Calculated properties

crystal & space group & case & functional & remark & result \\
\hline
reaction Ni(Me-amd)2(g) → Ni(s) + 2 CH3NCCH2(g) + 2 HCN(g) + 3 H2(g) & - & Me-amd: N,N'-dimethylacetamidinate & ωB97M-V with measured sublimation enthalpies & this method missed its lab check & reaction enthalpy at 298 K 5.07 eV \\
dissociation of SiH$_2$N(C(CH$_3$)(NCH$_3$))(CH$_3$)* into SiHN(C(CH$_3$)(NCH$_3$))(CH$_3$)* and H* on Ru(10$\bar{1}$5) & - & - & optB88-vdW//rev-vdW-DF2 & not checked against measurements & reaction energy (each species adsorbed separately) -0.58 eV \\
(411)-twinned interface between two C11b WSi$_2$ crystals & - & - & r2SCAN & not checked against measurements; the cut leaves faces that lie above the crystal's plain ones & work of separation 3.73 J/m² \\
Mg/Ti co-doped zinc-blende GaN (8.33% Mg and 8.33% Ti, as fractions of cation sites) & - & σ = 0, single SQS configuration, Ga$_{40}$Mg$_4$Ti$_4$N$_{48}$ & LDA & not checked against measurements & energy relative to the wurtzite phase 4.5 meV per formula unit \\
aqueous-phase H⁺ dissociation step from C$_2$H$_7$O$_7$P$_2$⁻ to C$_2$H$_6$O$_7$P$_2$²⁻ & - & ligand, in any protonation state: 1-hydroxyethane-1,1-diphosphonate & r²SCAN-D4/SMD//B3LYP-D4 with 12 explicit outer waters & the method's mean absolute error on like measurements is 2.0 log units & pKa at 25 °C 0.1 \\
gas-phase electron-impact dissociative ionization ZrCl(NH$_2$)$_2$ + e⁻ → NH$_2$⁺ + ZrCl(NH$_2$) + 2e⁻ & - & - & CCSD(T)//ωB97X-D3(BJ) & not checked against measurements; a ground state's spin is unsure & thermochemical threshold energy at 0 K 15.76 eV \\
silylation channel of the gas-phase SiH$_2$Cl$_2$ + Si$_2$Cl$_6$ reaction leading to SiHCl$_2$SiCl$_3$ + SiHCl$_3$ & - & - & transition-state theory with Eckart tunneling on ωB97M-V//ωB97X-D3(BJ) & not checked against measurements & log10 of the reaction probability per collision (100 °C, high-pressure limit) -44.2; log10 of the reaction probability per collision (200 °C, high-pressure limit) -36.1; log10 of the reaction probability per collision (300 °C, high-pressure limit) -30.8; log10 of the reaction probability per collision (400 °C, high-pressure limit) -27.1 \\
Si & Fd$\bar{3}$m, cubic & primary knock-on silicon atom, single 14.3 eV recoil along [-1 -0.48 0.9] in a 144-atom cell at 0 K, 4-fold Si coordination, launched 16° from the vector to a bonded neighbour, initial line of flight passing 0.7 Å from the Si atom 2.3 Å ahead & PBEsol on r²SCAN geometries & not checked against measurements & potential energy over the perfect crystal's (at the trajectory's highest frame) 10.39 eV \\
phosphosilicate glass (PSG) with P:Si = 1:8 (Si$_{32}$P$_4$O$_{74}$ model) & - & reaction P-O + H2O → P-OH + H-O of one molecule with one P-O bond, at one 1.58 Å bond picked for a low transition state and for a low product, with the attacked P bonded to 4 O, and the leaving O to 1 P and 1 Si at an angle of 147° to the bond & PBE0-D3(BJ) on r²SCAN+rVV10 geometries & barely checked against measurements; the glass is a bond-switching model; probably about 0.2 eV too low, to judge by coupled cluster on molecules; the highest of 2 saddles; the H passes by way of another atom; a higher saddle may lie on the way & transition-state energy (relative to the free gas and the empty glass) 0.84 eV; activation barrier (from the molecule's lowest state beside the bond) 1.32 eV \\
Ge_S point defect in suspended monolayer 2H-WS$_2$ & - & - & r²SCAN+rVV10+SOC & such values missed their lab check & transition level above valence band (+1/0) -0.28 eV; transition level below conduction band (+1/0) 2.00 eV; transition level relative to the vacuum level (+1/0) -6.01 eV; transition level above valence band (0/-1) 0.92 eV; transition level below conduction band (0/-1) 0.79 eV; transition level relative to the vacuum level (0/-1) -4.80 eV \\
ionizing collision of an electron with a free MoF$_4$(NH$_2$) molecule producing MoF$_3$(NH$_2$) + F⁺ + 2e & - & - & ωB97M-V//ωB97X-D3(BJ) & not checked against measurements & thermochemical threshold energy at 0 K 21.97 eV \\
Al(N(CH$_3$)$_2$)2(ad) + Ti(CH$_3$)Cl$_3$(ad) → Al(N(CH$_3$)$_2$)2Cl(ad) + Ti(CH$_3$)Cl$_2$(ad) on γ-TiAl(110) (Al-terminated) & - & - & rev-vdW-DF2 & this method puts whole depositions too far uphill & reaction energy (each species adsorbed separately) 0.15 eV \\
wurtzite GaN & P6$_3$mc, hexagonal & $\mathrm{B_{i}}$ defect, [defect] = 1×10²⁰ cm⁻³, q = +3, ignoring scattering from mobile carriers & r²SCAN + T-matrix and Boltzmann transport & this method missed its lab check on dopants that give free carriers; the defect's scattering is probably a little low & mean phonon-defect scattering rate from the force-constant change alone (1 THz) 0.45 ns⁻¹; mean phonon-defect scattering rate from the force-constant change alone (1.5 THz) 4.1 ns⁻¹; mean phonon-defect scattering rate from the force-constant change alone (2 THz) 50 ns⁻¹; mean phonon-defect scattering rate from the force-constant change alone (3 THz) 110 ns⁻¹; mean phonon-defect scattering rate from the force-constant change alone (4 THz) 97 ns⁻¹; mean phonon-defect scattering rate from the force-constant change alone (6 THz) 120 ns⁻¹ \\
gaseous [InF3]2 & - & - & PBE0-D3(BJ) & - & dipole moment 0.01 D; HOMO energy -11.41 eV; theoretical HOMO-LUMO gap 7.75 eV; zero-point energy 31.6 kJ/mol; standard entropy at 298 K 451 J/(mol K); harmonic wavenumber of the strongest infrared band 451 cm-1 \\
HfO$_2$ & Pca2$_1$, orthorhombic & $\mathrm{Va_{O}}$-$\mathrm{Ti_{Hf}}$ complex, most stable configuration of each charge state & r2SCAN & the supercell may bias an open shell's anisotropy; not checked against measurements & lowest principal value of the elastic dipole (positive if it expands the crystal) (charge -1, Fermi level at the valence band top) -5.6 eV; middle principal value of the elastic dipole (positive if it expands the crystal) (charge -1, Fermi level at the valence band top) -4.8 eV; highest principal value of the elastic dipole (positive if it expands the crystal) (charge -1, Fermi level at the valence band top) 0.1 eV \\
gaseous AlMe2(SMe) & - & - & PBE0-D3(BJ) & - & dipole moment 1.70 D; HOMO energy -6.86 eV; theoretical HOMO-LUMO gap 6.35 eV; zero-point energy 289.2 kJ/mol; standard entropy at 298 K 412 J/(mol K); harmonic wavenumber of the strongest infrared band 742 cm-1 \\
amorphous In-Ga-Zn oxide (In:Ga:Zn = 5:1:6) & - & O atom (bonded to 2 In and 2 Zn at 2.01 to 2.12 Å), defect-free, quenched sample 4 & r²SCAN with semicore states & such values missed their lab check; a learned potential made the glass; the sign means little, as η is near 1 & quadrupole coupling C_Q of ¹⁷O 1.18 MHz \\
S at the coincidence interface of Cu(111) with Ru(0001) & - & substituting for Cu 0.7 Å from the interface plane, one solute atom per 0.72 nm², matched at 13:12 surface cells, rotated by 16.1°, Ru strained by -2.7% and -2.7% & r2SCAN & not checked against measurements; an idealized interface, with no sites tried inside the Ru & segregation energy from a substitutional site in bulk Cu (negative if bound) -0.60 eV \\
AsB & F$\bar{4}$3m, cubic & under uniaxial tension along [111], all other stress components relaxed & r2SCAN & - & lowest phonon frequency (over a small supercell's wavevectors without the translations, negative if imaginary, at 12.5% tensile strain) 4.55 THz \\
an adatom of Li on free-standing monolayer 2H-MoS2 & - & - & rev-vdW-DF2 & depends on the cell's size; a carrier spreads over the cell; such values missed their lab check & transition level above valence band (+1/0) 1.34 eV; transition level below conduction band (+1/0) 0.38 eV; transition level relative to the vacuum level (+1/0) -4.82 eV \\
alpha-quartz O$_2$Si & - & vacancy-assisted diffusion of substitutional N on O sites, path: the lowest for long-range travel along one line, charge -1 & HSE06 & not checked against measurements & migration barrier 4.96 eV \\
Ti-doped monoclinic ZrO$_2$ (P21/c) with 25% of cation sites substituted & - & σ = 0, single SQS configuration, Zr$_{24}$Ti$_8$O$_{64}$ & PBEsol & - & mean static permittivity (at fixed strain) 24.6; lowest principal static permittivity (at fixed strain) 18.7; middle principal static permittivity (at fixed strain) 25.2; highest principal static permittivity (at fixed strain) 29.9 \\
the gas-phase ligand exchange WH2Cp2 + SiH2Cl2 → WHCp2Cl + SiH3Cl & - & - & PW6B95-D3(BJ)//ωB97X-D3(BJ) & not checked against measurements & activation enthalpy at 298 K (from separated reactants, singlet path) 127.9 kJ/mol \\
polar o-Hf$_{0.5}$Zr$_{0.5}$O$_2$ with 6.25% of the cations replaced by Cr and 1.56% of the O sites left vacant as compensation & - & σ = 0, Hf$_{15}$Zr$_{15}$Cr$_2$O$_{63}$ SQS (one configuration), monodomain, direction 1 = longest axis, direction 3 = +P defined from the fluorite structure & LDA & not checked against measurements & elastic constant C11 381 GPa; elastic constant C22 392 GPa; elastic constant C33 370 GPa; elastic constant C23 135 GPa; elastic constant C13 128 GPa; elastic constant C12 161 GPa \\
(110)-oriented rock-salt MgO/BeO superlattice & - & alternating 2 and 2 cation planes, zero stress, space group P1 & DD-PBE0 on r²SCAN+rVV10 geometries & not checked against measurements; the rock-salt cell is probably only metastable & theoretical band gap 8.0 eV \\
gaseous InMe2(SH) & - & name: dimethyl(sulfanyl)indium & binary-encounter-Bethe (BEB) theory on Hartree-Fock orbitals with an ωB97M-V threshold & not checked against measurements & electron-impact ionization rate coefficient (Maxwellian electrons, kT = 2 eV) 5.2e-16 m³/s; electron-impact ionization rate coefficient (Maxwellian electrons, kT = 3 eV) 3.8e-15 m³/s; electron-impact ionization rate coefficient (Maxwellian electrons, kT = 5 eV) 2.2e-14 m³/s; electron-impact ionization rate coefficient (Maxwellian electrons, kT = 10 eV) 1.1e-13 m³/s \\
AlN(0001) with 3/4 ML NH$_2$ and 1/4 ML NH$_3$ on the top-layer Al atoms & - & reaction N-H* + Hf(MeCp)2Me(OMe) → N-Hf(MeCp)2(OMe)* + CH4 (Hf(MeCp)2Me(OMe) = methoxo(methyl)bis(methylcyclopentadienyl)hafnium), 1.00 nm² supercell, gas pressure 10 Pa & transition-state theory on r²SCAN+rVV10 & not checked against measurements; the polar slab has an unscreened field & Arrhenius activation energy of desorption of the gaseous product (250 °C) 0.14 eV; log10 of the prefactor of desorption of the gaseous product in s⁻¹ (250 °C) 13.3; log10 of the rate constant of desorption of the gaseous product in s⁻¹ (250 °C) 12.0 \\
yttrium-doped ZrO$_2$, monoclinic P21/c polymorph, 6.25% cation-site substitution, 1.56% of O sites vacant as compensation & - & ε$_{xx}$ = ε$_{yy}$ = +2% referred to the polar phase's (001) plane, this phase's own lowest-energy orientation, one SQS realization, Zr$_{30}$Y$_2$O$_{63}$ & r2SCAN & not checked against measurements & shortest edge of the pseudocubic cell 5.189 Å; middle edge of the pseudocubic cell 5.194 Å; longest edge of the pseudocubic cell 5.401 Å \\
scandium–barium neutral-atom pair in isolation & - & lowest electronic state found, head-on collision, vs. center-of-mass energy & scalar-relativistic PBE0 & not checked against measurements & distance of closest approach (at 1000 eV) 0.612 Å; distance of closest approach (at 3000 eV) 0.4277 Å \\
gaseous SnBrI2 & - & name: bromodiiodotin & ωB97M-V//ωB97X-D3(BJ) & - & I 5p share of the orbital emptied by vertical ionization 38 %; Sn 5p share of the orbital emptied by vertical ionization 24 %; Sn 5s share of the orbital emptied by vertical ionization 21 %; Br 4p share of the orbital emptied by vertical ionization 13 %; root-mean-square radius of the orbital emptied by vertical ionization 2.4 Å \\
substitutional fluorine impurity (F_O) in an amorphous oxide of In and Ga in the atomic ratio 1:5 & - & E$_F$ = E$_C$, relative to ½F$_2$ and ½O$_2$, O site with Ga neighbors at 1.89, 1.93, 2.06 and 2.28 Å in the pristine host & HSE06 (relaxed in HSE06) & a learned potential made the glass; not checked against measurements; one site in one model; includes a lasting rearrangement of the glass & formation energy (charge +1) -0.92 eV; formation energy (charge -1) 0.63 eV \\
Al$_2$O$_3$ with an amorphous structure & - & reaction Al-O + H2 → Al-H + H-O of one molecule with one Al-O bond, at one 1.83 Å bond picked for a low transition state and for a low product, with the attacked Al bonded to 5 O, and the leaving O to 3 Al at angles of 118° and 148° to the bond, with the molecule beside it, before it reacts & r²SCAN+rVV10 & a learned potential made the glass; other bonds change too & Bader charge of the attacked Al 2.51 e; Bader charge of the leaving O -1.64 e; Bader charge of the molecule's attacking H -0.08 e; Bader charge of the transferred H 0.06 e \\